First-principles data

## GaHfMg2 [No. 123]
MACE-MPA-0 (machine-learned potential) results
remark: without LO-TO splitting
highest zone-center phonon frequency: 273 cm⁻¹